Within r²SCAN+rVV10, SrCaMgP2 (space group Cmc21) is found to have an electron band mass of 0.38 m_e.
Within r²SCAN+rVV10, ErHBr2 (space group R3m) is found to have an electron band mass of 1.00 m_e.
Within r²SCAN+U, CaNiSc4O8 (space group R3m) is found to have an electron band mass of 1.70 m_e.
nine-layer rhombohedral barium ruthenium trioxide was studied in r2SCAN meta-GGA, where its electron band mass equals 6.20 m_e.